Q: What does PBEsol on HSE06 geometries give for an Y–N defect pair (Y_Al–N_i) in wurtzite AlN in P63mc (charge +2, spin 1/2, about C1 symmetry, nucleus: Al with 4 N at 1.83 to 2.00 Å, 2.49 Å from the atom with the most spin) (remark: the isotropic part lacks core polarization)?
A: The isotropic ²⁷Al HFCC is 23.8 MHz and the axial part b of the aluminum-27 hyperfine interaction (A∥ = A_iso + 2b) is 4.61 MHz.

Task: estimate the PBEsol on HSE06 geometries result for Mg on Al's site next to Y on Al's site in alpha-Al2O3 in R-3c (charge 0, spin 1/2, about C1 symmetry, nucleus: Al with 6 O at 1.85 to 1.98 Å, 1.87 Å from the atom with the most spin) (remark: the isotropic part lacks core polarization).
Answer: isotropic ²⁷Al HFCC -12.5 MHz and axial part b of the aluminum-27 hyperfine interaction (A∥ = A_iso + 2b) 0.61 MHz